DFT (r2SCAN) gives Co5PdNi6 (Cmmm) a unit-cell parameter a of 3.496 Å, a unit-cell edge length b of 10.46 Å, a c-axis length of 7.239 Å, a mass density of 9.454 g/cm³, a nearest-neighbor distance averaged over all atoms of 2.438 Å and a closest atom–atom distance of 2.321 Å.
r2SCAN+rVV10 gives the Pt_Pd defect in PdNi3GeSi3 (R3) (substitution level 1/4) a N(E) within ~0.4 eV of EF of 0.366 states/eV per atom.
hybrid DFT (HSE06) gives Rh2NiAl4(0001) surface (R-3m) (13.3 Å thin film) a work function Φ of 4.32 eV.
DFT-PBEsol predicts that CaIr2SiGe(100) surface (I4mm) (4.1 Å thin film) has a specific surface energy of 1.83 J m⁻².
DFT (LDA) predicts that the neutral Sb_Cu defect in YCu2Sb2S2O4 (I4/mmm) (periodic cell with 44 atoms) has a N(E) within ~0.4 eV of EF of 0.214 states/eV per atom.
r2SCAN+rVV10 predicts that Pd5AgSn3(11-20) surface (P63/mcm) (7.9 Å thin film) has a work function Φ of 4.60 eV.
TASK gives Ba2SrAl2As4 (P-1) a calculated largest spacing between adjacent energy levels near the Fermi level of 1.126 eV and a calculated energy gap between occupied and unoccupied states of 1.126 eV.
DFT-PBEsol gives Mg2Cd2S3Te(11-20) surface (P3m1) (10.5 Å thin film) an ionization energy of 5.35 eV.